DFT results

La4IrSi3 (Pmm2, #25) was studied in r2SCAN, where its maximum ρλ over the transport axes equals 89.4 ×10⁻¹⁶ Ω m² and its current spin polarisation P equals 13 %.
Ag2Al13 (P-1, #2) was studied in r2SCAN, where its width of the hyperbolic region equals 0.00 eV and its mean ε2 over 800–2500 nm (interband only, no Drude term) equals 77.
BiZnF6 (P-31c, #163) was studied in r2SCAN, where its abs(CQ) for Zn equals 4.97 MHz, its highest pure quadrupole resonance frequency of zinc equals 1.49 MHz, its zz component of the F electric-field-gradient tensor in its principal axis system equals 14.6 ×10²¹ V/m² and its EFG asymmetry (F) equals 0.19.
GeAsTe3 (P21/m, #11) was studied in r²SCAN+rVV10, where its bare Drude plasma energy equals 2.81 eV, its minimum principal-axis bare plasma energy ħω_p,min equals 1.79 eV, its lowest plasmon energy ħω_pl equals 17.35 eV, its solar absorptivity of the opaque material equals 45 %, its visible light transmittance of a 10 nm film equals 14 % and its width of the hyperbolic region equals 0.00 eV.
Ti3Cu3O (Fd-3m, #227) was studied in r2SCAN, where its second-order elastic constant C11 equals 296 GPa, its second-order elastic constant C12 equals 103 GPa and its second-order elastic constant C44 equals 74.0 GPa.
Within r2SCAN, Ba2NiCuAs2 (P-6m2) is found to have a mean ε2 over 800–2500 nm (interband only, no Drude term) of 12.
ZrNbHgC (P-3m1, #164) was studied in r2SCAN, where its mean ε2 over 800–2500 nm (interband only, no Drude term) equals 29.
BaCuZn2F8 (P-1, #2) was studied in r²SCAN+U, where its zz component of the Ba electric-field-gradient tensor in its principal axis system equals 14.6 ×10²¹ V/m², its EFG asymmetry (Ba) equals 0.78, its abs(CQ) for Ba equals 83.4 MHz, its highest pure quadrupole resonance frequency of barium equals 45.8 MHz, its zz component of the Cu electric-field-gradient tensor in its principal axis system equals 22.5 ×10²¹ V/m² and its EFG asymmetry (Cu) equals 1.